Calculated properties

| Formula | Space group | Method | Remark | Zone-center TO phonon frequency [1/cm] | experiment |
|---|---|---|---|---|---|
| wakefieldite (VYO$_{4}$) | - | BLYP | the highest polar mode's | 772 | - |
| Ag2MoO4 | Fd-3m | r2SCAN | the highest polar mode's | 785 | - |
| zinc-blende GaAs | F$\bar{4}$3m | vdW-DF2 | - | 226 | zone-centre TO phonon = 269 cm⁻¹ (300 K, Raman) |
| gamma-CuBr | F-43m | PBE | - | 118 | zone-centre TO phonon = 127 cm⁻¹ |
| GaSb-I | - | PBE | - | 210 | zone-centre TO phonon = 230 cm⁻¹ (300 K) |
| CdO | Fm$\bar{3}$m | PET-MAD, harmonic, on a structure that the potential relaxed and DFT didn't | - | 273 | zone-centre TO phonon = 270 cm⁻¹ (cubic) |
| InTe-II | - | BEEF-vdW | - | 68.9 | - |
| anatase TiO2 | I41/amd | r2SCAN+D4 | the highest polar mode's | 432 | - |